Calculated properties

Compound; Space group; System; Method; Remark; Result; experiment
VPtS2Se2; C2/m; 2D slab, 1 layer thick; rVV10; -; cleavage energy 0.50 J/m2; -
Co2NiCu; R3m; -; EAM (force field); -; lowest optical phonon at the zone centre (negative if imaginary) 90.85 cm⁻¹; -
ScZnVO4; Imma; S replacing O (next to 2 Sc, 1 V and 1 Zn), site fraction 1/16; HSE06; -; "net spin moment of the cell 8 μB; largest spin moment on one atom 1.860 μB"; -
CrI3; -; 2D slab; TPSS; -; largest spin moment on one atom 3.049 μB; -
NbRu2Fe; P4/mmm; (110)-oriented surface, film thickness 6.6 Å; r2SCAN; doubtful; surface energy 2.51 J/m2; -
K2HOBr; P21/m; (100)-oriented surface, film thickness 12.6 Å; HSE06; -; electron affinity 0.81 eV; -
Cu2MoCl6; R-3; -; rev-vdW-DF2; -; "density of states within about 0.2 eV of the Fermi level 0.486 states/eV per atom; spin polarisation near the Fermi level 99.99 %; largest spin moment on one atom 1.749 μB"; -
Rb2ZrCl2I4; C2/m; -; PET-OMat-S (machine-learned potential); without LO-TO splitting; highest zone-center phonon 292 cm-1; -
NiAs-type CoSb; -; (11-20)-oriented surface, film thickness 5.7 Å; HISS; -; magnetic moment 0.64 μB/atom; -
Re2STe3; P-1; 2D slab, 1 layer thick; mTASK; -; ionization potential 4.68 eV; -
Nb2CrMn; Fm-3m; -; r2SCAN; -; "density of states within about 0.2 eV of the Fermi level 0.824 states/eV per atom; mean Fermi velocity 3.978 10⁵ m/s"; -
SiGeC4N8; P-43m; -; MS0; -; volume 21.7 Å³/atom; -
Y2CS; P63/mmc; As replacing C, site fraction 1/8; PBEsol; -; substitution energy -1.55 eV; -
cubic V4GaSe8; -; -; HSE06; -; largest spin moment on one atom 1.511 μB; -
Cu2FeSiS4; Pmn21; In replacing Si, site fraction 1/4; SOGGA11; -; "net spin moment of the cell 16.96 μB; largest spin moment on one atom 3.257 μB"; -
Ta4NbV3C4; P3m1; neutral C vacancy (next to 3 Nb and 3 Ta), 48-atom cell, from the pure elements; PET-OMat-S (machine-learned potential); -; formation energy 2.55 eV; -
TiNbCN; I41md; (110)-oriented surface, film thickness 4.6 Å; HSE06; -; work function 3.65 eV; -
Mn2AlSi; P4/mmm; (110)-oriented surface, film thickness 8.1 Å; HSE06; -; theoretical band gap 0.00 eV; -
Zr2Cu2GeSiSb2; P-4m2; -; BEEF-vdW; -; density of states within about 0.4 eV of the Fermi level 0.260 states/eV per atom; -
ZrTiGe; I4/mmm; (001)-oriented surface, film thickness 7.4 Å; HSE06; -; theoretical band gap 0.00 eV; -
Fe3Al2B2; Cmmm; (110)-oriented surface, film thickness 14.2 Å; r2SCAN; -; "density of states within about 0.2 eV of the Fermi level 0.472 states/eV per atom; spin polarisation near the Fermi level 3.37 %; largest spin moment on one atom 2.415 μB"; -
TaNb2Mo3; Amm2; -; HSE12s; -; theoretical band gap 0.00 eV; -
CaAl2SiO6; Cc; Cd replacing Al (4-fold site), site fraction 1/8; PBEsol; -; substitution energy 8.01 eV; -
CaTiIr2Ge; I-4m2; neutral Ti-on-Ca antisite, 25-atom simulation cell, with respect to the elemental phases; r2SCAN; -; formation energy 1.15 eV; -
Ba2Mg4GaSn3; P-4m2; neutral Mg vacancy (site 3 of 3), periodic cell with 30 atoms; HSE06; -; density of states within about 0.4 eV of the Fermi level 0.362 states/eV per atom; -
CrPd4; I4/m; (110)-oriented surface, film thickness 12.9 Å; r2SCAN; not the ground state; surface energy 1.83 J/m2; -
CoRh2Te4; -; film with its surfaces parallel to the (001) planes, thickness ≈ 12 Å, indices referred to the ordered cell; r2SCAN; -; magnetic moment 0.20 μB/atom; -
Hf6In2N; P-3m1; -; PET-OMAD-S (machine-learned potential); -; formation energy -0.58 eV/atom; -
Pb2Si3Ge5; Imm2; -; v2-sregTM; -; theoretical band gap 0.00 eV; -
GeAs2Te4; R-3m; vanadium replacing Ge, site fraction 1/4; GW (G₀W₀@HSE06); doubtful; "theoretical widest gap near the Fermi level 0.415 eV; theoretical gap between filled and empty levels 0.415 eV"; -
Mn3Ir; Pm-3m; (111) surface, 8.2 Å film; PBEsol; doubtful; theoretical band gap 0.00 eV; bulk Mn3Ir (L12 (AuCu3 type), Pm-3m): band gap = 0 eV (metallic, no gap)
LaCo2Zn5; -; film with its surfaces parallel to the (010) planes, ≈7-Å-thick layer with the outermost Zn substituted by Cd, indices in the ordered crystal's lattice basis; PBEsol; -; "mean distance to the nearest neighbour 2.509 Å; height between the outermost atoms 6.796 Å; distance from a replaced site to the nearest atom of the rest of the film 2.641 Å"; -